DFT results

formula, case, method, remark, result
gaseous SnH3(NCO), name: trihydrido(isocyanato)tin, r²SCAN-D4//ωB97X-D3(BJ), not checked against measurements, vertical ionization energy 10.21 eV; adiabatic ionization energy 9.96 eV; adiabatic electron affinity 0.67 eV; anion vertical detachment energy 2.32 eV
β-Si3N4(0001) with 6.0 F and 6.0 NH per nm², "surface F atom (bonded to Hf of the adsorbate; accepting an H bond from N; 0.6 Å above the adsorbate-free surface's top heavy atom) beside reacted Hf(OMe)4 (turned into C4H12FHfO4 (with F from the slab, on Si)), coverage 0.67 per nm²", r²SCAN ΔSCF on r²SCAN+rVV10 geometries, "its lab check passed, but had no case like this; other products may be lower", "core-level F 1s binding energy (from the vacuum level of the adsorbate-free surface, calibrated to one measured line) 689.35 eV"